{"formula": "interstitial O in amorphous In-Ga-Zn oxide (In:Ga:Zn = 2:1:3)", "case": "at a site where it rests at charge 0 as a peroxide ion, with O bonded to Ga at 1.91 Å, In at 2.38 Å, and O bonded to Zn at 2.01 Å, Zn at 2.02 Å, Zn at 2.15 Å, Fermi level at the conduction band minimum, against ½O2", "xc": "HISS", "remark": "a learned potential made the glass; not checked against measurements, and a related check on crystals missed; one site in one model", "formation energy (charge 0) [eV]": 0.75}
{"formula": "polar orthorhombic (Pca21) Hf0.5Zr0.5O2 with Ge on 6.25% of the cation sites", "case": "clamped to the polar phase's (111) plane at -2% biaxial strain, in its own lowest orientation, one quasi-random Hf15Zr15Ge2O64 cell", "xc": "r2SCAN+rVV10", "effective coordination number of Ge": 5.4, "mean bond length of Ge [Å]": 1.900, "effective coordination number of Hf": 6.5, "mean bond length of Hf [Å]": 2.108, "effective coordination number of Zr": 6.6, "mean bond length of Zr [Å]": 2.124}
{"formula": "amorphous SiO2 surface with an OH density of 4.1 nm⁻²", "case": "reaction [C2H2N3]* + Hf(NMe2)4 → NMe2* + [C2H2N3]Hf(NMe2)3 (Hf(NMe2)4 = tetrakis(dimethylamido)hafnium) at a full inhibitor layer of 1,2,4-triazole (bound by triazole + OH* → C2H2N3* + H2O; 3.4 per nm²), less one molecule per cell,, 1.45 nm² surface unit cell, gas-phase pressure of 10 Pa", "xc": "transition-state theory on HSE06-D3(BJ)//r2SCAN+rVV10", "remark": "not checked against measurements; one patch of a glass that a learned potential made; the slab has a lower form; with estimated vibrations", "log10 of the rate constant of the reaction from the adsorbed state in s⁻¹ (250 °C)": 9.1}
{"formula": "K_Pb defect at a head-to-tail 90° (101) domain wall in tetragonal PbTiO3", "case": "charge: -1, defect position (nonpolar parent cell): (0, 0, 0), domain-wall area per defect: 89 Å²", "xc": "HSE06 on r2SCAN+rVV10 geometries", "remark": "not checked against measurements; the periodic cell distorts the wall's potential step; uncorrected for its images' field, which can attract the wall", "binding energy to the wall (positive if they attract) [eV]": 0.075, "size of its energy difference between the two domains [eV]": 0.005}
{"formula": "1st TS of Ga-O scission in Ga2O3 wet etching (etchant H2SO4, water solvent, cluster model Ga(OH)2(H2O)-OGa(OH)2(H2O))", "case": "3 further explicit waters, etchant at 1 mol/L, its parts already together, a path on which the metal first binds the new group; at this point: Ga-O forms", "xc": "ωB97M-V/SMD//B3LYP-D4", "Ga-O Wiberg bond order (bond to the leaving group)": 0.48, "intrinsic atomic orbital charge on the central Ga [e]": 1.37, "intrinsic atomic orbital charge on the leaving O [e]": -0.81, "Ga-O Wiberg bond order (forming bond)": 0.16}
{"formula": "amorphous Si3N4 surface with 4.3 F/nm² and 4.3 NH/nm²", "case": "etch step (*N)2SiF2 + COF2(g) → (*N)SiF3 + *N(COF) (COF2 breaking the Si-N back bond; once the site has reacted with 1 HF), 1.16 nm² slab cell, reaction at the Si with starting bonds of 1.58 and 1.58 Å to F and 1.72 and 1.74 Å to N, of which the 1.72 Å one is cleaved", "xc": "HSE06-D3(BJ)//r2SCAN+rVV10", "remark": "its edge-sharing tetrahedra may be unusually reactive; one patch of a glass that a learned potential made; one site of one small amorphous model; the surface is metastable, as it has a lower form", "computed gap of the thin slab with its surface states (with the products adsorbed) [eV]": 5.05}
{"formula": "4H polytype of SiC (P6₃mc) with tellurium substituted for 6.25% of its silicon atoms (3.0×10²¹ dopants per cm³)", "case": "periodic array of neutral dopants, site beside 4 C (quasi-cubic), at the undoped r2SCAN lattice, a competing form, moved to the site beside 4 C (hexagonal), site symmetry 3m", "xc": "r²SCAN", "remark": "not checked against measurements", "energy relative to the preferred form with site symmetry m [eV]": 0.42, "mean nearest-neighbor distance of Te [Å]": 2.116, "shortest nearest-neighbor distance of Te [Å]": 2.023, "longest nearest-neighbor distance of Te [Å]": 2.396, "displacement of Te from the lattice site [Å]": 0.46}
{"formula": "elementary step CH3CHCHC* → CH2CHCHC* + H* at the N/Ti-terminated (100) surface of TiN", "xc": "harmonic transition-state theory on RPBE//rev-vdW-DF2", "log10 of the forward rate constant in s⁻¹ (200 °C)": -0.7, "log10 of the forward rate constant in s⁻¹ (300 °C)": 1.5, "log10 of the forward rate constant in s⁻¹ (400 °C)": 3.1, "log10 of the backward rate constant in s⁻¹ (300 °C, per site at unit coverages)": 7.0}
{"formula": "amorphous ternary oxide containing indium and gallium in a mole ratio of 1 to 1", "case": "O atom (bonded to 1 In and 2 Ga; 3.78 Å from the defect) at interstitial H (charge +1; as a hydroxyl; nearest metals Ga at 2.4 Å, In at 2.6 Å, Ga at 2.9 Å, In at 3.0 Å and In at 3.2 Å)", "xc": "HSE06 on r2SCAN geometries", "remark": "such values missed their lab check; a learned potential made the glass", "quadrupole coupling C_Q of ¹⁷O [MHz]": 5.38}
{"formula": "clean amorphous InGaZnO4", "case": "Ga atom (bonded to 2 C, and to O of the surface) of intact adsorbed GaEt3, surface concentration Γ = 0.86 nm⁻²", "xc": "PBEsol ΔSCF on r2SCAN+rVV10 geometries", "remark": "its lab check passed, but had no case like this; one small patch, and a learned potential made the glass; partly dissociated, with a bond stretched by over 18%; its calibration, in a metal, may not carry over; at best metastable, as a reacted form is lower", "core-level Ga 2p3/2 binding energy (from the vacuum level of the adsorbate-free surface, calibrated to one measured line) [eV]": 1122.76}
{"formula": "SiO2 on 3C-SiC(001)", "case": "mean line of the regular Si atoms inside the amorphous SiO2 in a stack", "xc": "PBEsol on HSE06 geometries", "remark": "one small model of the interface; the frozen core made Si's shifts 12% too large in test molecules", "standard deviation over atoms of the initial-state Si 2p shift [eV]": 0.20}
{"formula": "monoclinic ZrO2", "sg": "P21/c", "case": "Rh atom occupying a Zr lattice site, net spin moment: 1 μB for charge -2, 0 μB for charge -3", "xc": "DD-r2SCAN", "remark": "one charge is never the lowest (negative U); the host also self-traps holes; such values missed their lab check", "emission width at 0 K (hole capture at charge -3) [eV]": 0.50}